Simulation summary

Crystal  Symmetry  System  Method  Remark  Result
Ho2Te4O11  C2/c  -  DFT (r2SCAN)  -  vibrational free energy at 50 K 61 meV/atom; vibrational free energy at 100 K 59 meV/atom; vibrational free energy at 200 K 47 meV/atom; vibrational free energy at 298 K 27 meV/atom; vibrational free energy at 600 K -71 meV/atom; vibrational free energy at 1000 K -257 meV/atom
HfSe3  P2_1/m  temperature: 300 K  r²SCAN+rVV10  -  phononic part of the thermal conductivity 4.5 W/m·K; lattice thermal conductivity κ_pure of isotopically pure material 4.6 W/m·K; κph with boundary scattering for 100 nm grains 3.0 W/m·K; thermal diffusivity α (lattice only) 2.7 mm²/s; CV 1.67 MJ/(m³ K); anharmonic phonon line width in % of frequency (heat-capacity-weighted average) 2.2
CrRhAs  P-62m  -  DFT (r2SCAN)  -  first moment of the normalized chromium partial phonon density of states 165 cm-1; first moment of the normalized rhodium partial phonon density of states 151 cm-1; first moment of the normalized arsenic partial phonon density of states 192 cm-1
NdTeCl  P4/nmm  -  r²SCAN+rVV10 and r²SCAN  -  Fröhlich coupling constant α for electrons 0.944; Eb (electron polaron) 22 meV; electron polaron effective mass 0.45 m0; dimensionless Fröhlich hole–phonon coupling constant 1.06; hole polaron stabilization energy 25 meV; polaron mass for holes 0.53 m0
Be2SnSiP4  I-4  -  DFT (r2SCAN)  -  band center of the strongest IR absorption 554 cm-1; maximum IR mode intensity 990 km/mol; IR intensity summed over all modes 2762 km/mol; highest infrared-active longitudinal optical mode frequency 614 cm-1
HfTiO4  P1  electron carriers  HSE06 + SOC  The electrons are so heavy that they may hop rather than move in bands, which the calculation assumes  S at carrier concentration 1e+18 cm⁻³ and T = 600 K -765 uV/K; S at carrier concentration 1e+19 cm⁻³ and T = 600 K -566 uV/K; S at carrier concentration 1e+20 cm⁻³ and T = 600 K -368 uV/K; S at carrier concentration 1e+21 cm⁻³ and T = 600 K -168 uV/K
Sr3YCoO6  R-3c  at 300 K  r²SCAN+U  -  a-axis lattice thermal conductivity 6.4 W/m·K; lattice thermal conductivity along [010] 6.4 W/m·K; lattice thermal conductivity along the c axis 9.7 W/m·K
Ti3SiO  Cmcm  -  DFT (r2SCAN)  -  resistivity at room temperature with current parallel to a 28 μΩ-cm; resistivity ρb at room temperature 57 μΩ-cm; c-axis resistivity at room temperature 22 μΩ-cm